Q: What does r2SCAN meta-GGA give for YPtCuSi2 (P4/nmm)?
A: The average net Bader charge per Y atom is 1.78 e, the average net Bader charge per Pt atom is -2.40 e, the average net Bader charge per Cu atom is -0.38 e and the average net Bader charge per Si atom is 0.50 e.

Task: estimate the r2SCAN meta-GGA result for MgZn2WO6 (R3).
Answer: average net Bader charge per Mg atom 1.77 e, average net Bader charge per Zn atom 1.36 e, average net Bader charge per W atom 3.16 e and average net Bader charge per O atom -1.28 e

Q: What does r2SCAN meta-GGA give for Sc2PtAl3 (P63/mmc)?
A: The average net Bader charge per Sc atom is 1.44 e, the average net Bader charge per Pt atom is -4.03 e and the average net Bader charge per Al atom is 0.39 e.

Task: estimate the r2SCAN+rVV10 result for YAsOSe2 (P4/nmm).
Answer: average net Bader charge per Y atom 2.15 e, average net Bader charge per As atom 0.61 e, average net Bader charge per O atom -1.40 e and average net Bader charge per Se atom -0.67 e

Q: What does r2SCAN+rVV10 give for C8H16N6NiO4 (P21/c)?
A: The average net Bader charge per Ni atom is 0.99 e, the average net Bader charge per C atom is 1.14 e, the average net Bader charge per O atom is -1.17 e, the average net Bader charge per N atom is -1.30 e and the average net Bader charge per H atom is 0.15 e.

Task: estimate the r2SCAN+U result for CaMo(BO3)2 (C2/c).
Answer: average net Bader charge per Ca atom 1.65 e, average net Bader charge per Mo atom 2.46 e, average net Bader charge per B atom 2.42 e and average net Bader charge per O atom -1.49 e

Task: estimate the r2SCAN+rVV10 result for AgScTe3 (P21/m).
Answer: average net Bader charge per Ag atom 0.18 e, average net Bader charge per Sc atom 1.65 e and average net Bader charge per Te atom -0.61 e

Q: What does r2SCAN meta-GGA give for strontium sulfate (SrSO4) (P6422)?
A: The average net Bader charge per Sr atom is 1.72 e, the average net Bader charge per S atom is 4.09 e and the average net Bader charge per O atom is -1.45 e.

Task: estimate the r2SCAN meta-GGA result for ThZn4 (I4/mmm).
Answer: average net Bader charge per Th atom 1.71 e and average net Bader charge per Zn atom -0.43 e

Task: estimate the r2SCAN meta-GGA result for Cu6OF11 (P1).
Answer: average net Bader charge per Cu atom 1.45 e, average net Bader charge per O atom -0.88 e and average net Bader charge per F atom -0.71 e

Q: What does r2SCAN meta-GGA give for hafnium titanate (HfTiO4) (I-4m2)?
A: The average net Bader charge per Hf atom is 2.73 e, the average net Bader charge per Ti atom is 2.38 e and the average net Bader charge per O atom is -1.28 e.

Q: What does r2SCAN meta-GGA give for Hf2InSb3 (P-4m2)?
A: The average net Bader charge per Hf atom is 1.45 e, the average net Bader charge per In atom is -0.16 e and the average net Bader charge per Sb atom is -0.92 e.

Task: estimate the r2SCAN meta-GGA result for Ru2In2Ga (P4/mbm).
Answer: average net Bader charge per Ru atom -0.65 e, average net Bader charge per In atom 0.51 e and average net Bader charge per Ga atom 0.27 e

Task: estimate the r2SCAN+rVV10 result for C12H12CoN10O2 (P21/c).
Answer: average net Bader charge per Co atom 1.39 e, average net Bader charge per C atom 0.34 e, average net Bader charge per O atom -1.27 e, average net Bader charge per N atom -0.63 e and average net Bader charge per H atom 0.28 e

Task: estimate the r2SCAN meta-GGA result for Fe5Co2 (R-3m).
Answer: average net Bader charge per Fe atom 0.11 e and average net Bader charge per Co atom -0.27 e

Q: What does r2SCAN meta-GGA give for Na2PtH4 (I4/mmm)?
A: The average net Bader charge per Na atom is 0.86 e, the average net Bader charge per Pt atom is -0.31 e and the average net Bader charge per H atom is -0.35 e.

Q: What does r2SCAN+rVV10 give for PbZrCl6 (C2/m)?
A: The average net Bader charge per Pb atom is 1.39 e, the average net Bader charge per Zr atom is 2.45 e and the average net Bader charge per Cl atom is -0.64 e.

Task: estimate the r2SCAN meta-GGA result for Li3In2 (R-3m).
Answer: average net Bader charge per Li atom 0.85 e and average net Bader charge per In atom -1.28 e

Task: estimate the r2SCAN meta-GGA result for MgCr2Al10 (Cmcm).
Answer: average net Bader charge per Mg atom 1.59 e, average net Bader charge per Cr atom -1.10 e and average net Bader charge per Al atom 0.06 e

Q: What does r2SCAN meta-GGA give for Y2Co17H3 (R-3m)?
A: The average net Bader charge per Y atom is 1.73 e, the average net Bader charge per Co atom is -0.13 e and the average net Bader charge per H atom is -0.42 e.

Task: estimate the r2SCAN meta-GGA result for Ta4InGeC2 (P-6m2).
Answer: average net Bader charge per Ta atom 1.39 e, average net Bader charge per In atom -0.53 e, average net Bader charge per Ge atom -0.98 e and average net Bader charge per C atom -2.02 e

Task: estimate the r2SCAN meta-GGA result for Mg2Bi (I4/mmm).
Answer: average net Bader charge per Mg atom 1.27 e and average net Bader charge per Bi atom -2.54 e

Q: What does r2SCAN meta-GGA give for NiPd2As4 (C2/m)?
A: The average net Bader charge per Ni atom is 0.10 e, the average net Bader charge per Pd atom is -0.09 e and the average net Bader charge per As atom is 0.02 e.

Q: What does r2SCAN meta-GGA give for Ca5NpN5 (C2/m)?
A: The average net Bader charge per Ca atom is 1.39 e, the average net Bader charge per Np atom is 2.25 e and the average net Bader charge per N atom is -1.74 e.

Q: What does r2SCAN meta-GGA give for YCuGe (P63/mmc)?
A: The average net Bader charge per Y atom is 1.74 e, the average net Bader charge per Cu atom is -0.50 e and the average net Bader charge per Ge atom is -1.24 e.

Task: estimate the r2SCAN meta-GGA result for Cs2CrUO6(IO3)2 (P21/c).
Answer: average net Bader charge per Cs atom 0.92 e, average net Bader charge per Cr atom 2.19 e, average net Bader charge per U atom 3.09 e, average net Bader charge per I atom 2.68 e and average net Bader charge per O atom -1.04 e

Task: estimate the r2SCAN meta-GGA result for LaY2Ni2B2N3 (I4/mmm).
Answer: average net Bader charge per La atom 1.78 e, average net Bader charge per Y atom 1.91 e, average net Bader charge per Ni atom -0.22 e, average net Bader charge per B atom 0.47 e and average net Bader charge per N atom -2.04 e

Task: estimate the r2SCAN meta-GGA result for Sr2Cu6ZnAl (C2/m).
Answer: average net Bader charge per Sr atom 1.38 e, average net Bader charge per Cu atom -0.60 e, average net Bader charge per Zn atom -0.18 e and average net Bader charge per Al atom 1.03 e

Task: estimate the r2SCAN meta-GGA result for PtSnS (P213).
Answer: average net Bader charge per Pt atom -0.47 e, average net Bader charge per Sn atom 1.12 e and average net Bader charge per S atom -0.65 e

Task: estimate the r2SCAN+rVV10 result for beta-zirconium nitride chloride.
Answer: average net Bader charge per Zr atom 2.38 e, average net Bader charge per N atom -1.68 e and average net Bader charge per Cl atom -0.70 e

Q: What does r2SCAN meta-GGA give for GdYO2Te (I4mm)?
A: The average net Bader charge per Gd atom is 2.03 e, the average net Bader charge per Y atom is 2.14 e, the average net Bader charge per O atom is -1.40 e and the average net Bader charge per Te atom is -1.36 e.

Task: estimate the r2SCAN meta-GGA result for Hf3Fe2Zn (P4/mmm).
Answer: average net Bader charge per Hf atom 1.23 e, average net Bader charge per Fe atom -1.32 e and average net Bader charge per Zn atom -1.06 e